Calculated properties

Li2TeO3 (C2/c) by r2SCAN+rVV10 → monolayer EA 1.24 eV, out-of-plane distance between a layer's outermost nuclei 4.33 angstrom, interlayer distance in the bulk crystal 6.65 angstrom, distance of closest approach between atoms of different layers 3.26 angstrom
CaHgI₄ (P2/m) by r2SCAN+rVV10 → monolayer EA 4.99 eV, out-of-plane distance between a layer's outermost nuclei 3.62 angstrom, interlayer distance in the bulk crystal 6.95 angstrom, distance of closest approach between atoms of different layers 4.22 angstrom
Bi₂AlSe₂BrCl₄ (P1̄) by r2SCAN+rVV10 → monolayer EA 6.19 eV, out-of-plane distance between a layer's outermost nuclei 13.66 angstrom, interlayer distance in the bulk crystal 10.36 angstrom, distance of closest approach between atoms of different layers 3.41 angstrom
CaSn₃Cl₈ (R3̄m) by r2SCAN+rVV10 → monolayer EA 3.89 eV, out-of-plane distance between a layer's outermost nuclei 3.04 angstrom, single-layer strain on separation from the parent crystal -2.0 %, interlayer distance in the bulk crystal 5.43 angstrom, distance of closest approach between atoms of different layers 3.54 angstrom